Simulation summary

Compound & Symmetry & Method & Vibrational contribution to the free energy at 50 K [meV/atom] & Vibrational contribution to the free energy at 100 K [meV/atom] & Vibrational contribution to the free energy at 200 K [meV/atom] & Vibrational contribution to the free energy at 298 K [meV/atom] & Vibrational contribution to the free energy at 600 K [meV/atom] & Vibrational contribution to the free energy at 1000 K [meV/atom] \\
\hline
titanite (CaTiSiO₅) & C2/c & r²SCAN & 80 & 79 & 72 & 59 & -16 & -168 \\
monoclinic CsInP₂O₇ & P2₁/c & r²SCAN & 86 & 83 & 72 & 54 & -33 & -199 \\
monoclinic Cs₂SnSe₃ & C2/m & r2SCAN+rVV10 & 16 & 6 & -29 & -76 & -263 & -571 \\
BaSi6N8 & Imm2 & r²SCAN & 104 & 103 & 98 & 88 & 29 & -99 \\
hexagonal Rb₂S₂ & P6̄2m & r2SCAN+rVV10 & 23 & 16 & -12 & -51 & -215 & -492 \\
orthorhombic BaSrTa₂O₇ & Immm & r²SCAN & 59 & 57 & 45 & 25 & -73 & -260 \\
triclinic CuAlCOCl₄ & P1̄ & r2SCAN+rVV10 & 53 & 48 & 28 & -1 & -131 & -358 \\
hübnerite (MnWO₄) & - & r2SCAN+U & 70 & 68 & 59 & 43 & -43 & -211 \\
Ruddlesden-Popper SrSm₂Al₂O₇ & - & r²SCAN & 68 & 66 & 58 & 42 & -43 & -210 \\
ZnC4O4·2H2O & C2/c & r²SCAN & 162 & 161 & 153 & 140 & 74 & -57 \\
ThTa2O7 & C2/m & r²SCAN & 67 & 65 & 55 & 38 & -51 & -224 \\
Na2MoBr6 & R-3 & r2SCAN+U+rVV10 & 21 & 14 & -13 & -52 & -215 & -491 \\
triclinic ZnIn₂Te₂S₂ & P1 & r2SCAN+rVV10 & 27 & 22 & -2 & -36 & -185 & -442 \\
monoclinic RbSH & P2₁/m & r2SCAN+rVV10 & 79 & 74 & 51 & 19 & -117 & -351 \\
monoclinic BaAu₂GeSe₂S₂ & C2 & r2SCAN+rVV10 & 27 & 20 & -7 & -44 & -200 & -468 \\
tetragonal CdBeS₂ & I4̄2d & r²SCAN & 51 & 48 & 35 & 13 & -94 & -292 \\
tetragonal HoBi₂O₄Cl & P4/mmm & r²SCAN & 48 & 45 & 30 & 6 & -107 & -314 \\
tetragonal Ba₄As₂S & I4̄2d & r2SCAN+rVV10 & 17 & 10 & -20 & -61 & -233 & -521 \\
tetragonal Cu₂InAlSe₄ & I4̄2m & r²SCAN & 29 & 24 & 2 & -31 & -174 & -423 \\
tetragonal SrS₂ & I4/mcm & r²SCAN & 34 & 31 & 13 & -16 & -145 & -376 \\
CaScAlSiO6 & P21/c & r²SCAN & 83 & 83 & 76 & 64 & -7 & -154 \\
cubic Hf₆Al₆N & Fd3̄m & r²SCAN & 41 & 39 & 24 & 0.0 & -116 & -328 \\
cubic AgGaCr₄S₈ & F4̄3m & r²SCAN & 45 & 43 & 31 & 9 & -98 & -298 \\
cubic KF & Fm3̄m & r²SCAN & 30 & 27 & 9 & -20 & -152 & -387 \\